{"formula": "single Co adatom on one pseudomorphic layer of Zn grown on Cu(100)", "xc": "r2SCAN+rVV10", "remark": "not checked against measurements; the search for paths was incomplete; the adatom is metastable, as it's lower once it enters or rearranges the surface; a lower route may have been missed; the adatom is partly embedded, or the surface buckles under it; the added element's arrangement is assumed", "activation barrier for atomic exchange between the adatom and the surface layer [eV]": 0.576}